formula; space group; case; functional; remark; result
wurtzite GaAs; -; Te_Ga defect, 1 out of 18; r²SCAN; doubtful; substitutional energy 3.48 eV
orthorhombic ordered Ga0.4Al0.6As0.6Sb0.4; Imm2, no. 44; (100) facet, 8.3 Å thin film; HLE17; -; EA 4.79 eV
AgAl3; P4/nmm; (100) surface, 12.9 Å film; HSE06; doubtful; DOS within ~0.2 eV of EF 0.307 states/eV per atom
monoclinic TaW2Mo8; C2/m, no. 12; (001) facet, 17.8 Å thin film; GGA-PBEsol; -; work function φ 4.08 eV
trigonal Cd2ZnSSe2; P3m1, no. 156; (11-20) facet, 4.1 Å thin film; GGA-PBEsol; -; calculated minimum vertical band gap 2.112 eV
tetragonal ordered CsCaP0.5As0.5; P4mm, no. 99; Na_Ca defect, 1 out of 8; HSE06; doubtful: it includes the strain energy of another functional's geometry; substitutional energy 2.39 eV
trigonal Pt2In3; P-3m1, no. 164; Ir_In defect (6-fold site), 1 out of 18; GGA-PBEsol; doubtful; substitutional energy 2.25 eV
Zn2Ga2Al3; C2/m; (100) surface, 11.4 Å film; BLYP; -; DOS within ~0.2 eV of EF 0.380 states/eV per atom
triclinic Ir4Rh6NiPt3; P1, no. 1; -; HSE06; -; V/N 13.8 Å^3/atom
tetragonal Zr2IrCo; P4/mmm, no. 123; -; GGA-PBEsol; not the ground state; "DOS within ~0.4 eV of EF 0.911 states/eV per atom; spin polarisation near the Fermi level -1.80 %; largest atomic spin magnetic moment 1.169 μB"
Hf2Zr2S7Te; Pm; -; rVV10; -; DOS within ~0.4 eV of EF 0.171 states/eV per atom
MoReS₃Se; Cm, no. 8; neutral sulfur-on-rhenium antisite defect (next to 6 S), 24-site supercell; r²SCAN+D3(BJ); -; DOS within ~0.4 eV of EF 0.314 states/eV per atom
orthorhombic SrRh2B2; Fddd, no. 70; O_B defect, 1 out of 12; OFR2; -; DOS within ~0.4 eV of EF 0.286 states/eV per atom
FeCo5Al6; Cmmm; (010) surface, 6.0 Å film; r²SCAN+rVV10; -; "DOS within ~0.2 eV of EF 0.536 states/eV per atom; spin polarisation near the Fermi level -16.99 %; largest atomic spin magnetic moment 2.390 μB"
tetragonal MgZn2SSe2; I-4m2, no. 119; (100) facet, 6.0 Å thin film; GGA-PBEsol; -; E_surf 0.49 J/m2
Zr2MnCu; P4/mmm; -; HSE06; -; calculated bandgap 0.00 eV
monoclinic ScPdIn2; C2/m, no. 12; (110) facet, 11.2 Å thin film; AM05; -; work function φ 3.59 eV
Zr2TaFe; -; (110)-oriented slab, thickness ≈ 9 Å; HSEsol; doubtful; work function φ 3.98 eV
SrGaAlSe4; P4/nbm; (101) surface, 9.6 Å film; HSE12; -; calculated minimum vertical band gap 3.229 eV
tetragonal AuCuIn; I4mm, no. 107; Sn_In defect, 11.1% Sn doping; GGA-PBEsol; -; DOS within ~0.4 eV of EF 0.301 states/eV per atom
orthorhombic TiW; Cmme, no. 67; (110) facet, 3.9 Å thin film; PET-OMAD-S (machine-learned potential); -; E_surf 2.72 J/m2
KNaZnO2; C2/c; (001) surface, 8.9 Å film; LDA; doubtful: it includes the strain energy of another functional's geometry; E_surf 0.62 J/m2
orthorhombic NbCo6Al5; Cmmm, no. 65; -; SOGGA; -; "DOS within ~0.4 eV of EF 0.580 states/eV per atom; spin polarisation near the Fermi level 21.82 %; largest atomic spin magnetic moment 0.392 μB"
cubic Ti6Ir7Al16; Fm-3m, no. 225; Au_Ti defect, 1 out of 6; MS-PBEl; -; DOS within ~0.4 eV of EF 0.518 states/eV per atom